DFT results

1. LuVO3 (Pnma, #62): r²SCAN+DMFT on the frontier bands at 600 K, paramagnetic paramagnetic band gap from DMFT on the frontier bands 1.82 eV, lasting local magnetic moment from dynamical mean-field theory for the frontier bands 2 Bohr magnetons
2. ZnIn2SnP4 (I-4): DD-RSH-CAM with spin-orbit coupling calculated band gap E_g 1.5 eV
3. MgZnSi2P4 (I-4, #82): AMSET (on r²SCAN's bands) electron mobility μ_n in the solar cell 470.1 cm²/Vs, μ_h in the photovoltaic cell 226.5 cm²/Vs
4. FeTa4S8 (P6_3/mmc, #194): r2SCAN meta-GGA formation energy per atom -1.2 eV/atom